Computed values

Cs4WSO6 [No. 143] by LDA (remark: doubtful) → harmonic mean of the directional hole effective masses 1.277 m_e